Calculated properties

crystal; space group; system; theory; result
BiSbTe3; R-3m, No. 166; R-3m order with 0% unlike pairs; PBE+D3(BJ); "unit-cell edge length a 4.330 Å; c 60.09 Å; D_calc 7.286 g cm⁻³; mean nearest-neighbor separation 3.071 Å"
ordered Ge0.5Si0.5O2; P6_3, No. 173; at 3 GPa; GW (G₀W₀@PBE); theoretical minimum direct band gap 7.581 eV